First-principles data

Task: estimate the r²SCAN result for Li on Ga's site next to a vacancy of O in β-Ga2O3 in C2/m (on the Ga site with 4 O neighbours at a mean 1.84 Å and the O site with 3 Ga neighbours at a mean 1.91 Å, net spin 2 μB at charge +2 and 1 μB at charge +1) (remark: one charge would lose its carrier to a band; such values missed their lab check).
Answer: effective harmonic phonon energy of the q = +2 potential energy curve in the +2/+1 configuration coordinate diagram 30 meV, reorganization energy in charge state +1, from the optimized geometry of charge state +2 0.81 eV, mean number of phonons emitted (Huang–Rhys factor) on relaxing in charge state +1 from the charge +2 geometry 19, effective harmonic phonon energy of the q = +1 potential energy curve in the +2/+1 configuration coordinate diagram 34 meV and full width at half maximum of the emission band at 0 K for electron capture at charge +2 0.44 eV

Q: What does HISS give for a H_{i}-Ca_{Hf} pair in monoclinic hafnium dioxide (N↑ − N↓ equivalent to 1 μB at q = +2 and 0 μB at q = +1) (remark: the same atoms are lower as another defect; such values missed their lab check)?
A: The effective harmonic phonon energy of the q = +2 potential energy curve in the +2/+1 configuration coordinate diagram is 27 meV, the reorganization energy in charge state +1, from the optimized geometry of charge state +2 is 1.48 eV, the mean number of phonons emitted (Huang–Rhys factor) on relaxing in charge state +1 from the charge +2 geometry is 45, the effective harmonic phonon energy of the q = +1 potential energy curve in the +2/+1 configuration coordinate diagram is 29 meV and the full width at half maximum of the emission band at 0 K for electron capture at charge +2 is 0.56 eV.